DFT results

Q: What does PBEsol+DMFT give for V<sub>5</sub>Si in Cmmm, orthorhombic (under 3 GPa pressure)?
A: The long-time d-shell moment in the paramagnet (maximum over sites) is 0.327 μ_B, the largest instantaneous d-shell magnetic moment is 1.892 μ_B and the m*/m<sub>band</sub> is 1.292.

Q: What does MS-B86bl give for LaZn2P2 in I4/mmm?
A: The mean density of states in a window of roughly ±0.2 eV centred on E<sub>F</sub> is 0.280 states/eV per atom.

Q: What does HSE06 give for Zn<sub>3</sub>AsCl<sub>2</sub>I in Pm, monoclinic (cell parameters taken from Zn<sub>3</sub>PCl<sub>2</sub>I)?
A: The computed lowest direct bandgap is 2.213 eV.

Task: estimate the TPSS result for ordered PtSi<sub>0.75</sub>Ge<sub>1.25</sub> in P-43m, cubic.
Answer: heat of formation -0.3 eV/atom

Task: estimate the PBEsol result for chalcopyrite CuInSe<sub>2</sub> (+2.4% equibiaxial strain in (110)).
Answer: computed E<sub>g</sub> 0.0 eV
As measured, unstrained CuInSe2 (chalcopyrite, I-42d) has a band gap of 1.02 eV.

Task: estimate the PBEsol result for Au2CdSnSeSTe2 in Cm.
Answer: heat of formation -0.1 eV/atom

Q: What does SCAN give for ordered MoGe<sub>0.25</sub>Sn<sub>0.75</sub> in P-43m, cubic?
A: The mean density of states in a window of roughly ±0.2 eV centred on E<sub>F</sub> is 0.270 states/eV per atom, the spin polarization near E<sub>F</sub> is 9.65 % and the largest single-site spin moment (m<sub>max</sub>) is 1.980 μ_B.

Q: What does HSE12s give for TaZrV2N4 in Pmm2?
A: The computed E<sub>g</sub> is 0.0 eV.